DFT results

Crystal  Space group  System  Method  Result
Sc3VRu4  P4/mmm  -  r2SCAN meta-GGA  cell parameter a 3.120 Å; c-axis length 12.74 Å; crystal density 7.904 g/cc; mean nearest-neighbor separation 2.678 Å; shortest nearest-neighbor distance 2.618 Å
InGa4As2Sb3  R3m  (11-20) surface, 8.5 Å film  HSE06 hybrid DFT  calculated bandgap energy 1.38 eV
YScN2  I41/amd  (001) surface, 13.9 Å film  GGA-PBEsol  surface energy 1.16 J/m^2
BaAg2Bi2  P4/nmm  (100) surface, 9.9 Å thick layer  HSE06 hybrid DFT  calculated bandgap energy 0.00 eV